orthorhombic Bi3LaSn2 in Pmc21, 119Sn Mössbauer spectrum / r²SCAN+rVV10 / ⟨δ⟩ relative to CaSnO3 or SnO2: 2.50 mm/s
tetragonal Ag3AuSn4Sr2 in P-4m2, 119Sn Mössbauer spectrum / DFT-r2SCAN / ⟨δ⟩ relative to CaSnO3 or SnO2: 2.06 mm/s
monoclinic AgSn3Sr3 in C2/m, 119Sn Mössbauer spectrum / DFT-r2SCAN / ⟨δ⟩ relative to CaSnO3 or SnO2: 1.96 mm/s
triclinic C12H32N2O20P4Sn6 in P-1, 119Sn Mössbauer spectrum / r²SCAN+rVV10 / ⟨δ⟩ relative to CaSnO3 or SnO2: 3.08 mm/s
tetragonal AuSn3 in I-42m, 119Sn Mössbauer spectrum / DFT-r2SCAN / ⟨δ⟩ relative to CaSnO3 or SnO2: 2.72 mm/s
monoclinic Ba2In2Sn3 in C2/m, 119Sn Mössbauer spectrum / DFT-r2SCAN / ⟨δ⟩ relative to CaSnO3 or SnO2: 2.33 mm/s
monoclinic La4Mg7Sn6 in C2/m, 119Sn Mössbauer spectrum / DFT-r2SCAN / ⟨δ⟩ relative to CaSnO3 or SnO2: 1.85 mm/s
InSn5Se6 in C2/m, 119Sn Mössbauer spectrum / r²SCAN+rVV10 / ⟨δ⟩ relative to CaSnO3 or SnO2: 3.63 mm/s
orthorhombic LaPdSn3 in Cmmm, 119Sn Mössbauer spectrum / DFT-r2SCAN / ⟨δ⟩ relative to CaSnO3 or SnO2: 1.93 mm/s
triclinic CoO24P6Sn2V3 in P1, 119Sn Mössbauer spectrum / DFT-r2SCAN / ⟨δ⟩ relative to CaSnO3 or SnO2: 3.80 mm/s
orthorhombic Se2Sn3Te in Immm, 119Sn Mössbauer spectrum / r²SCAN+rVV10 / ⟨δ⟩ relative to CaSnO3 or SnO2: 3.62 mm/s
orthorhombic Sn2Te3 in Pnma, 119Sn Mössbauer spectrum / r²SCAN+rVV10 / ⟨δ⟩ relative to CaSnO3 or SnO2: 2.95 mm/s
cubic Os3Sn7 in Im-3m, 119Sn Mössbauer spectrum / DFT-r2SCAN / ⟨δ⟩ relative to CaSnO3 or SnO2: 1.89 mm/s
tetragonal Al2BaSn2 in P4/nmm, 119Sn Mössbauer spectrum / DFT-r2SCAN / ⟨δ⟩ relative to CaSnO3 or SnO2: 2.02 mm/s
monoclinic O20Sn9Ti in C2/m, 119Sn Mössbauer spectrum / DFT-r2SCAN / ⟨δ⟩ relative to CaSnO3 or SnO2: 0.04 mm/s
monoclinic AuPdSn6 in C2/m, 119Sn Mössbauer spectrum / DFT-r2SCAN / ⟨δ⟩ relative to CaSnO3 or SnO2: 2.35 mm/s